DFT results

Compound	Space group	Case	Theory	Electron affinity χ [eV]
InGaO3	R-3	(0001) surface, 14.1 Å film	DFT-PBEsol	4.53
In4AlP2As3	R3m	(11-20) surface, 4.2 Å film	DFT-PBE	3.57